Computed values

- BN (F-43m), O on N's site next to Si on B's site, charge +1, spin 1/2, about Cs symmetry, nucleus: B with 4 N at 1.55 to 1.57 Å, 2.39 Å from the atom with the most spin, mean of 2 alike: HSE (remark: this charge is never the stable one; the sign means little, as η is near 1) ¹¹B quadrupolar coupling constant C_Q -0.21 MHz, asymmetry of the EFG tensor 0.92